4H-carborundum, C–vacancy defect pair (C_Si–V_Si), 4H polytype, charge -1, spin 3/2, on the hexagonal site of Si and the quasi-cubic site of Si, about Cs symmetry, nucleus: C with 1 C at 1.57 Å and 2 Si at 1.88 to 1.89 Å, with the most spin by hybrid DFT (HSE06) -> A_iso(¹³C) 41.3 MHz, b(¹³C) (where A∥ = a + 2b) 21.6 MHz, net unpaired spin inside the atomic Voronoi polyhedron 0.720 electrons, local s-channel spin population (PAW-sphere projection) 0.030 electrons, PAW-sphere p spin population of the atom 0.365 electrons
carbon (space group Fd-3m, cubic), F at a substitutional site (F_C), charge +2, spin 1/2, about C3v symmetry, nucleus: C with 4 C at 1.53 to 1.57 Å, 2.31 Å from the atom with the most spin, mean of 3 alike by hybrid DFT (HSE06) -> A_iso(¹³C) 13.2 MHz, b(¹³C) (where A∥ = a + 2b) 1.56 MHz, net unpaired spin inside the atomic Voronoi polyhedron 0.012 electrons, local s-channel spin population (PAW-sphere projection) 0.002 electrons, PAW-sphere p spin population of the atom 0.006 electrons